{"compound": "gas-phase dissociative ionization e⁻ + CHF=CF → CHF + CF⁺ + 2 e⁻", "system": "parent molecule: 1,2-difluorovinyl radical", "method": "CCSD(T)//ωB97X-D3(BJ)", "remark": "not checked against measurements", "0 K thermochemical threshold energy [eV]": 13.42}